Simulation summary

Task: estimate the GGA-PBEsol result for Cu_Zn (3-fold site) in rhombohedral WZn2MgO6 (R3, #146) (1 in 8) (remark: doubtful: the run may have ended in a false, metastable or unconverged electronic or spin state).
Answer: substitution energy 2.48 eV

Q: What does r2SCAN+D3(BJ) give for Se_I (2-fold site) in rhombohedral Bi6PbPtI12 (R-3, #148) (1 in 24) (remark: doubtful)?
A: The substitution energy is 0.86 eV.

Q: What does HSE give for Al substituting for In (4-fold site) in Ba2In2O5 (Ima2) (1 in 8) (remark: doubtful: it includes the strain energy of another functional's geometry)?
A: The substitution energy is -4.02 eV.

Task: estimate the r²SCAN result for Ir_Si (site 5 of 5) in trigonal SiC (P3m1, #156) (1 in 20) (remark: doubtful).
Answer: substitution energy 4.66 eV

Task: estimate the GGA-PBEsol result for Ga_Sb in rhombohedral Pt2PdSb2 (R-3m, #166) (1 in 14) (remark: doubtful).
Answer: substitution energy 0.11 eV

Task: estimate the rev-vdW-DF2 result for Al substituting for Sn (next to 4 Ge) in SnGe (R-3m) (1 in 16).
Answer: substitution energy -0.19 eV

Q: What does MACE-MPA-0 (machine-learned potential) give for Ge_O in cubic IrO2 (Pa-3, #205) (1 in 32)?
A: The substitution energy is 3.72 eV.

Task: estimate the N12 result for Cl_S (site 1 of 3) in trigonal ordered GeS0.5Se0.5 (P3m1, #156) (1 in 12) (remark: doubtful: it includes the strain energy of another functional's geometry).
Answer: substitution energy 0.26 eV

Task: estimate the GGA-PBEsol result for F_S in cubic Cu3AsS4 (P-43m, #215) (1 in 16).
Answer: substitution energy -1.78 eV

Task: estimate the GGA-PBEsol result for Zn substituting for Pd in CoPdNi2 (P-6m2) (1 in 9).
Answer: substitution energy -1.01 eV

Q: What does SevenNet-0 (machine-learned potential) give for B_C (site 2 of 2) in rhombohedral MoTiC (R3m, #160) (1 in 8)?
A: The substitution energy is 0.48 eV.

Q: What does r²SCAN give for Al substituting for Zn in MgAuZn2 (I4/mmm) (1 in 16)?
A: The substitution energy is 0.31 eV.

Task: estimate the r²SCAN result for Cu_Nb in rock salt NbC (1 in 16).
Answer: substitution energy 4.78 eV

Task: estimate the r2SCAN+rVV10 result for N_C in hexagonal CrTiC2 (P63/mmc, #194) (1 in 16).
Answer: substitution energy -1.43 eV

Task: estimate the GGA-PBEsol result for Co_Cu (site 4 of 4) in monoclinic Al4Cu4Mo3 (Cm, #8) (1 in 12).
Answer: substitution energy -0.21 eV

Task: estimate the r²SCAN result for Au_Cu in cubic CuCo2Nb (Fm-3m, #225) (1 in 8).
Answer: substitution energy 0.35 eV

Q: What does GGA-PBEsol give for Au_Rh in cubic Rh3Ir (Pm-3m, #221) (1 in 24)?
A: The substitution energy is 0.87 eV.

Q: What does r2SCAN+SOC give for Ga_Pb (site 2 of 4) in monoclinic ordered Pb2CdSe1.5Te1.5 (Cm, #8) (1 in 12) (remark: doubtful: it includes the strain energy of another functional's geometry)?
A: The substitution energy is 0.67 eV.

Q: What does r2SCAN+SOC give for Zn substituting for Al in CoAl2 (P4/mmm) (1 in 16) (remark: doubtful: it includes the strain energy of another functional's geometry)?
A: The substitution energy is 0.41 eV.

Q: What does HSE give for Cd_Zn in tetragonal ZnIr3 (I4/mmm, #139) (1 in 8)?
A: The substitution energy is 1.39 eV.

Task: estimate the GGA-PBEsol result for Fe substituting for Pt in Zr3Pt2AuAl3 (P31m) (1 in 6).
Answer: substitution energy 1.69 eV

Task: estimate the r²SCAN result for Si substituting for In (site 2 of 2) in In2GaP3 (R3) (1 in 16) (remark: doubtful).
Answer: substitution energy 1.19 eV

Task: estimate the r2SCAN+rVV10 result for Rh_Ir in monoclinic IrLaCa2Sr (P2/m, #10) (1 in 6) (remark: doubtful: it includes the strain energy of another functional's geometry).
Answer: substitution energy 0.04 eV

Task: estimate the GGA-PBEsol result for Al_Sn in monoclinic SnHf5Sb2 (C2/c, #15) (1 in 4).
Answer: substitution energy -0.52 eV